When an unsupported (110) film with a thickness of 0.83 nm, made of osmium monosilicide (space group #221) (conduction along [001] at 300 K, 4 atomic planes thick) is calculated with PBEsol on rescaled r2SCAN geometries (remark: not checked against measurements), the G_ball/W (ΔEF = -0.2 eV) is 8.59 G₀/nm, the G_ball/W (ΔEF = -0.1 eV) is 8.01 G₀/nm, the G_ball/W (ΔEF = +0.1 eV) is 8.76 G₀/nm and the G_ball/W (ΔEF = +0.2 eV) is 8.31 G₀/nm. We ran HSE06 on interstitial carbon near the 4H-SiC(1-100)/SiO2 interface (bonded to 1 C + 2 Si at q = +2 and to 4 Si at q = -2, 4H-SiC, 6.2 Å from interface 2) (remark: one site in one model; its depth differs with its charge; this method missed its lab check) and found that its 0/-1 trap level above the valence band edge of 4H-SiC is 2.29 eV, its ε(0/-1) relative to the conduction band minimum of 4H-SiC, measured downward is 0.85 eV, its Fermi level above the amorphous SiO2 VBM at which charge states 0 and -1 have equal formation energy is 4.78 eV and its CTL (0/-1) depth below the a-SiO2 CBM is 2.69 eV.